First-principles data

| crystal | system | theory | remark | energy required for removal at the least strongly held site found, any ligands being taken from the surface [eV] |
|---|---|---|---|---|
| mixed H/F-terminated Si(100)-(2×1), made from the one-H-per-dimer-atom surface by replacing 6.8 H per nm² with F | removal of one surface atom as SiF(g), surface unit cell of 1.18 nm² | r²SCAN+rVV10 | not checked against measurements; an upper bound | 6.08 |